Simulation summary

When the (102) facet of chalcopyrite AgAlS2 (I-42d) (top layer S, then Ag2Al2S2, from the bulk band edges) is calculated with DFT-r2SCAN, the electron affinity is 3.91 eV.